DFT results

Compound & Theory & Result \\
\hline
B-type NiSi$_{2}$ contact to 3 × 10²⁰ cm⁻³ doped Si & VASP (PBE) & electron barrier height 0.461 eV; depth of E$_{F}$ in the slab's own bands 0.00 eV; log10 of the n-type specific contact resistivity -8.90 Ω cm²; log10 of the p-type contact resistance-area product -9.05 Ω cm² \\
Al contact on GaP(110) with 1 monolayers of Si in between & our DFT code (r²SCAN) & electron barrier height 1.60 eV \\